compound  symmetry  method  heat of formation [eV per atom]
CaMnF6  C2/m  PBEsol  -3.0